Within r²SCAN+U, CuNbO3 (C2/m) is found to have a formation enthalpy of -2.23 eV/atom.

Within r²SCANh, B2O3 (P-4) is found to have a formation enthalpy of -2.50 eV/atom. In the lab, B2O3 (α (hexagonal), P3121) shows a formation enthalpy of -1272.8 kJ/mol (single crystal).

MoHg9Tl3K7S20 (C2, No. 5) was studied in r²SCAN+rVV10, where its formation enthalpy equals -0.63 eV/atom.

Within DFT-PBEsol, AgAu3Sc4O8 (R-3m) is found to have a formation enthalpy of -2.28 eV/atom.

Li2TlCa4InO8 (P2) was studied in r²SCAN+rVV10, where its formation enthalpy equals -2.45 eV/atom.

HgBe2Te3 (Pmn21) was studied in r²SCAN+rVV10, where its formation enthalpy equals -0.32 eV/atom.

Within DFT-r2SCAN, Co20CsAs6 (P-3m1, No. 164) is found to have a formation enthalpy of -0.03 eV/atom.

iron(II) oxide (FeO) (C2/m, No. 12) was studied in DFT-r2SCAN, where its formation enthalpy equals -1.25 eV/atom. In the lab, FeO (Fm-3m) shows a formation enthalpy of -272 kJ/mol.

Within r²SCAN+rVV10, SbO2F (C2/c) is found to have a formation enthalpy of -1.75 eV/atom.

Cd6W5V5Ti2 (Pmm2, No. 25) was studied in DFT-r2SCAN, where its formation enthalpy equals -0.03 eV/atom.

Within DFT-r2SCAN, Rh5NbP (P4/mmm, No. 123) is found to have a formation enthalpy of -0.69 eV/atom.

Rb2SnS3 (Cmc21) was studied in r²SCAN+rVV10, where its formation enthalpy equals -1.08 eV/atom.

Cr20KS32 (Cm, No. 8) was studied in DFT-r2SCAN, where its formation enthalpy equals -0.99 eV/atom.

Within r²SCAN+rVV10, SnTi2SeS4 (P21/c, No. 14) is found to have a formation enthalpy of -1.24 eV/atom.

Sr2Si3O8 (P21) was studied in DFT-r2SCAN, where its formation enthalpy equals -3.18 eV/atom.

Within r²SCAN+U, TaCu7LaBa16Te7O48 (Cmmm, No. 65) is found to have a formation enthalpy of -2.26 eV/atom.

Within DFT-r2SCAN, Sc6N5 (C2/m) is found to have a formation enthalpy of -2.00 eV/atom.

Within r²SCAN+rVV10, Sb2SeS2 (Pnma) is found to have a formation enthalpy of -0.22 eV/atom.

Within DFT-r2SCAN, SnNiLi (Pnma, No. 62) is found to have a formation enthalpy of -0.29 eV/atom.

Within DFT-r2SCAN, AgCa3Si3 (C2/m, No. 12) is found to have a formation enthalpy of -0.53 eV/atom.

Within DFT-HSE06, Al2ZnSiN4 (Pmn21, No. 31) is found to have a formation enthalpy of -1.20 eV/atom.

Nb7Tl2C6 (P-3m1) was studied in DFT-r2SCAN, where its formation enthalpy equals -0.51 eV/atom.

UB2C (R-3m, No. 166) was studied in DFT-r2SCAN, where its formation enthalpy equals -0.49 eV/atom.

Within DFT-r2SCAN, Ca2SrB12O21 (Pmn21, No. 31) is found to have a formation enthalpy of -2.80 eV/atom.

Within r²SCAN+rVV10, HfPd2La4Te8 (I-4, No. 82) is found to have a formation enthalpy of -1.37 eV/atom.

Zn4PSeSBr (I-4, No. 82) was studied in DFT-HSE06, where its formation enthalpy equals -0.74 eV/atom.

AlCoBe3LaO7 (P31c, No. 159) was studied in r²SCAN+U, where its formation enthalpy equals -2.94 eV/atom.

Within r²SCAN+rVV10, ordered Sb2Se1.5S1.5 (P21/m, No. 11) is found to have a formation enthalpy of -0.30 eV/atom.

Y2La4O9 (C2/m, No. 12) (spin-unpolarized) was studied in DFT-r2SCAN, where its formation enthalpy equals -3.72 eV/atom.

Nb5P4 (I4/m, No. 87) was studied in DFT-r2SCAN, where its formation enthalpy equals -0.87 eV/atom.

NiZnGa (P4/nmm) was studied in DFT-r2SCAN, where its formation enthalpy equals -0.19 eV/atom.

CaZrSO4F4 (I-4, No. 82) was studied in DFT-HSE06, where its formation enthalpy equals -2.97 eV/atom.